TiCs2Br4Cl2 (I4/mmm, tetragonal), on the lattice of Rb2TiBr4Cl2; DFT (r2SCAN) (remark: without LO-TO splitting); highest zone-center phonon: 342 cm-1
AgPF6 (Fm-3m, cubic); DFT (PBEsol) (remark: without LO-TO splitting); highest zone-center phonon: 779 cm-1
ScY3C2Se2 (P3m1, trigonal); DFT (PBEsol) (remark: without LO-TO splitting); highest zone-center phonon: 530 cm-1
Co3FeCa2Si2P2 (C2, monoclinic), +2.4% biaxial strain in the (001) plane; PET-MAD-S 1.6 (machine-learned potential) (remark: without LO-TO splitting); highest zone-center phonon: 388 cm-1
Hg3Cd2S3Se2 (Imm2, orthorhombic), -2.4% biaxial strain in the (001) plane; PET-OMat-S (machine-learned potential) (remark: without LO-TO splitting); highest zone-center phonon: 258 cm-1
Zr2P2O (C2/m), -3% biaxial strain in the (100) plane; DFT (PBEsol) (remark: without LO-TO splitting); highest zone-center phonon: 598 cm-1
AlB3N4 (P-4m2, tetragonal), -1.5% uniaxial strain along [110]; DFT (PBEsol) (remark: without LO-TO splitting); highest zone-center phonon: 1169 cm-1
Zr6NiGa2 (P-62m), at 6 GPa; DFT (PBEsol) (remark: without LO-TO splitting); highest zone-center phonon: 240 cm-1
Al4ZnP4S (R3m, rhombohedral); DFT (PBEsol) (remark: without LO-TO splitting); highest zone-center phonon: 472 cm-1
PdHfBa2O6 (Fm-3m, cubic); DFT (PBEsol) (remark: without LO-TO splitting); highest zone-center phonon: 766 cm-1
ZnLiRbS2 (C2/c, monoclinic), +1.5% biaxial strain in the (100) plane; DFT (r2SCAN) (remark: without LO-TO splitting); highest zone-center phonon: 361 cm-1
MnK2Cl4Br2 (I4/mmm, tetragonal), -1.2% biaxial strain in the (001) plane; MACE-MPA-0 (machine-learned potential) (remark: without LO-TO splitting); highest zone-center phonon: 326 cm-1
Zn2SrRbKSe4 (Cm, monoclinic); DFT (r2SCAN) (remark: without LO-TO splitting); highest zone-center phonon: 236 cm-1
SnSTe (C2/m, monoclinic), +0.8% biaxial strain in the (100) plane; r²SCAN+rVV10 (remark: without LO-TO splitting); highest zone-center phonon: 281 cm-1
SrPd2SiP (I4mm), on the lattice of SrPd2GeP; DFT (PBEsol) (remark: without LO-TO splitting); highest zone-center phonon: 311 cm-1
Ga5P2As3 (I-4m2, tetragonal); DFT (PBEsol) (remark: without LO-TO splitting); highest zone-center phonon: 356 cm-1
CuAuAgIn (I-4m2); DFT (r2SCAN) (remark: without LO-TO splitting); highest zone-center phonon: 156 cm-1
CuPtCoTi (F-43m, cubic); EAM (force field) (remark: without LO-TO splitting); highest zone-center phonon: 268 cm-1
BaMgPH (P63mc), -3% biaxial strain in the (0001) plane, other dimensions held; PBEsol+D3(BJ)+SOC (remark: without LO-TO splitting); highest zone-center phonon: 1205 cm-1
AuYP2 (I-4m2, tetragonal); hybrid DFT (HSE06) (remark: without LO-TO splitting); highest zone-center phonon: 479 cm-1
ZnCuMgAu (F-43m, cubic); PET-OMat-S (machine-learned potential) (remark: without LO-TO splitting); highest zone-center phonon: 248 cm-1
In3Al3N2As4 (P3m1); hybrid DFT (HSE06) (remark: without LO-TO splitting); highest zone-center phonon: 738 cm-1
PbMn3 (P63/mmc, hexagonal); DFT (r2SCAN) (remark: without LO-TO splitting); highest zone-center phonon: 209 cm-1
Ga2Li2S3Se (C2, monoclinic), +4.5% shear strain between [001] and [010]; DFT (PBEsol) (remark: without LO-TO splitting); highest zone-center phonon: 379 cm-1